DFT results

We ran r2SCAN+rVV10 on monoclinic Ca1 K2 S4 Sn2 (C2/m, #12) and found that its Bader partial charge averaged over K sites is 0.82 e, its Bader partial charge averaged over Ca sites is 1.50 e, its Bader partial charge averaged over Sn sites is 0.88 e and its Bader partial charge averaged over S sites is -1.23 e. We ran DFT-r2SCAN on orthorhombic N4 Pu2 U1 (Pbam, #55) and found that its Bader partial charge averaged over U sites is 2.46 e, its Bader partial charge averaged over Pu sites is 1.86 e and its Bader partial charge averaged over N sites is -1.55 e. When Cs2Np2VSe6 (C2/m) is calculated with r2SCAN+rVV10, the Bader partial charge averaged over Cs sites is 0.80 e, the Bader partial charge averaged over Np sites is 1.88 e, the Bader partial charge averaged over V sites is 1.31 e and the Bader partial charge averaged over Se sites is -1.11 e. When hexagonal Ru1 Si2 Zr6 (P-62m, #189) is calculated with DFT-r2SCAN, the Bader partial charge averaged over Zr sites is 1.05 e, the Bader partial charge averaged over Ru sites is -2.35 e and the Bader partial charge averaged over Si sites is -1.97 e. We ran DFT-r2SCAN on tetragonal Al1 Hf5 Ru4 (P4/mmm, #123) and found that its Bader partial charge averaged over Hf sites is 1.43 e, its Bader partial charge averaged over Ru sites is -1.60 e and its Bader partial charge averaged over Al sites is -0.73 e. We ran DFT-r2SCAN on tetragonal Mn1 Pd2 Pt5 (I4/mmm, #139) and found that its Bader partial charge averaged over Mn sites is 1.14 e, its Bader partial charge averaged over Pd sites is 0.09 e and its Bader partial charge averaged over Pt sites is -0.26 e. We ran DFT-r2SCAN on monoclinic K2 Li1 O4 V1 (C2/m, #12) and found that its Bader partial charge averaged over K sites is 0.85 e, its Bader partial charge averaged over Li sites is 0.90 e, its Bader partial charge averaged over V sites is 2.21 e and its Bader partial charge averaged over O sites is -1.20 e. We ran DFT-r2SCAN on orthorhombic As1 Nb1 Ti1 (Pnma, #62) and found that its Bader partial charge averaged over Ti sites is 1.20 e, its Bader partial charge averaged over Nb sites is 0.41 e and its Bader partial charge averaged over As sites is -1.61 e. When monoclinic Pa1 Sc1 Te4 (P2/m, #10) is calculated with r2SCAN+rVV10, the Bader partial charge averaged over Sc sites is 1.68 e, the Bader partial charge averaged over Pa sites is 1.88 e and the Bader partial charge averaged over Te sites is -0.89 e. We ran DFT-r2SCAN on tetragonal Al1 Ge1 Zr4 (I422, #97) and found that its Bader partial charge averaged over Zr sites is 0.75 e, its Bader partial charge averaged over Al sites is -0.92 e and its Bader partial charge averaged over Ge sites is -2.07 e. We ran r2SCAN+U on monoclinic Cl6 Mg1 Tl2 V1 (P21/c, #14) and found that its Bader partial charge averaged over Tl sites is 0.79 e, its Bader partial charge averaged over Mg sites is 1.75 e, its Bader partial charge averaged over V sites is 1.47 e and its Bader partial charge averaged over Cl sites is -0.80 e. When orthorhombic Ge2 Ni1 Rh1 Sr2 (Ibam, #72) is calculated with r2SCAN+rVV10, the Bader partial charge averaged over Sr sites is 1.19 e, the Bader partial charge averaged over Ni sites is -0.23 e, the Bader partial charge averaged over Rh sites is -0.67 e and the Bader partial charge averaged over Ge sites is -0.74 e. When triclinic Bi11 O20 P1 (P1, #1) is calculated with DFT-r2SCAN, the Bader partial charge averaged over Bi sites is 1.96 e, the Bader partial charge averaged over P sites is 3.83 e and the Bader partial charge averaged over O sites is -1.27 e. When monoclinic Bi2 Cs3 Te6 U1 (C2/m, #12) is calculated with r2SCAN+rVV10, the Bader partial charge averaged over Cs sites is 0.75 e, the Bader partial charge averaged over Bi sites is 0.89 e, the Bader partial charge averaged over U sites is 1.73 e and the Bader partial charge averaged over Te sites is -0.96 e. When monoclinic Ca1 F8 Tl2 (C2/m, #12) is calculated with DFT-r2SCAN, the Bader partial charge averaged over Tl sites is 1.98 e, the Bader partial charge averaged over Ca sites is 1.71 e and the Bader partial charge averaged over F sites is -0.71 e. We ran DFT-r2SCAN on monoclinic Hf1 N6 Na3 U2 (C2/m, #12) and found that its Bader partial charge averaged over Na sites is 0.84 e, its Bader partial charge averaged over U sites is 2.43 e, its Bader partial charge averaged over Hf sites is 2.38 e and its Bader partial charge averaged over N sites is -1.63 e.